DFT results

- Ba2SrBN3 [P4/mmm, no. 123]: HSE06 electronic permittivity 4.97, refractive index 2.23, birefringence 0.475, reflectance below the gap 0.145, electronic polarisability 18.9 Å³ per formula unit
- davanite (K2TiSi6O15): r²SCAN strongest infrared line 961 cm-1, strongest infrared line's intensity 3702 km/mol, total infrared intensity 21578 km/mol, highest polar longitudinal frequency 1218 cm-1
- La3Te2S [P-3m1]: r²SCAN plasma energy 3.7 eV, root mean square Fermi speed 0.49 ×10⁶ m/s, states of both spins at Fermi level 0.68 per eV per atom, electron phonon coupling lambda 0.45, transport electron phonon coupling 0.51, phonon energy below which half of the transport coupling lies 10 meV
- SnP3O9 [P312, no. 149], conduction-band electrons: r²SCAN with spin–orbit coupling Seebeck coefficient at 900 K (doping 1e+18 per cm³) -650 μV/K, Seebeck coefficient at 900 K (doping 1e+19 per cm³) -452 μV/K, Seebeck coefficient at 900 K (doping 1e+20 per cm³) -254 μV/K, Seebeck coefficient at 900 K (doping 1e+21 per cm³) -58 μV/K
- indium(III) selenide (In2Se3) [C2/m, no. 12], 300 K: r²SCAN+rVV10 lattice thermal conductivity (a) 0.98 W/(m K), lattice thermal conductivity (b) 0.71 W/(m K), lattice thermal conductivity (c) 0.88 W/(m K) [measured: In2Se3 (α1, hexagonal): thermal conductivity 1.05 W/(m K) (300 K, lattice part); In2Se3 (β, R-3m): thermal conductivity 4 W/(m K) (in the basal plane, 5 nm thick layer, micro-Raman with FEA)]
- YNbPt2Sn2 [Pmn21, no. 31]: r²SCAN with spin–orbit coupling (remark: The undoped crystal's own electrons and holes change the coefficient by 10 μV/K or more up to 10¹⁸ per cm³ at 600 K and up to 10¹⁹ at 900 K, and the second set's often at heavier doping and lower temperature too. Those values, of which some even have their sign reversed, hang on the gap, and on giving electrons and holes the same relaxation time. HSE06 gives these bands a gap of 0.93 eV) undoped conductivity over relaxation time (300 K) 1.2e-05 ×10¹⁸ per Ω m s, undoped conductivity over relaxation time (600 K) 0.015 ×10¹⁸ per Ω m s, undoped conductivity over relaxation time (900 K) 0.20 ×10¹⁸ per Ω m s
- Ca9O2F14 [P-3, no. 147], 300 K: r²SCAN median free path (heat carriers) 20 nm, median speed (heat carriers) 3.3 km/s, median lifetime (heat carriers) 4.4 ps
- KCuTe [P63/mmc, no. 194], 300 K: r²SCAN+rVV10 frequency below which heat is carried in 100 nm grains (50%) 60 cm-1, frequency below which heat is carried in 100 nm grains (90%) 111 cm-1
- HgGa4As4Se [R3m], at 300 K: r²SCAN+rVV10 lattice thermal conductivity 3.6 W/(m K), isotopically pure lattice thermal conductivity 3.7 W/(m K), lattice thermal conductivity in 100 nm grains 3.1 W/(m K), lattice thermal diffusivity 2.2 mm²/s, isochoric heat capacity 1.65 MJ/(m³ K), heat capacity weighted anharmonic linewidth percent of frequency 3.3
- ZnSiAs2 [R3m], at 600 K: r²SCAN frequency below which heat is carried in 100 nm grains (50%) 70 cm-1, frequency below which heat is carried in 100 nm grains (90%) 146 cm-1
- BaFe2(PO4)2 [P1, no. 1]: r²SCAN+U and HSE06 (remark: signs depend on the cell's orientation) piezoelectric stress coefficient (e21) -0.04 C/m², piezoelectric stress coefficient (e22) -0.03 C/m², piezoelectric stress coefficient (e23) -0.05 C/m², piezoelectric stress coefficient (e24) -0.22 C/m², piezoelectric stress coefficient (e25) -0.03 C/m², piezoelectric stress coefficient (e26) 0.21 C/m²
- AgZnInSe3 [Cm]: r²SCAN+rVV10 and r²SCAN largest shear thickness coupling k2 1.9 %, largest clamped film e31f 0.23 C/m², largest harvesting figure 0.6 GPa